DFT results

In4Te3 in Pnnm
functional: G0W0 from r²SCAN (with r²SCAN's spin-orbit coupling added)
calculated smallest direct gap from G0W0 with spin-orbit coupling: 0.55 eV
calculated offset of the smallest direct gap above the band gap in G0W0 with SOC: 0.00 eV

TiSiO₄ (titanium orthosilicate) in F4̄3m
functional: G0W0 from r²SCAN
calculated smallest direct gap from G0W0 with spin-orbit coupling: 7.67 eV
calculated offset of the smallest direct gap above the band gap in G0W0 with SOC: 0.26 eV